Computed values

## Si: silicon with 2 Pt and 2 H added, in charge state −2, structure f768b5
PBEsol results
net change in energy since the start: -0.12 eV

## HfO2: polar orthorhombic HfO2 with 2 O, 1 Zr and 2 H added, and 1 Hf removed, in charge state +2, structure 4dcd9a
PBEsol results
net change in energy since the start: -1.16 eV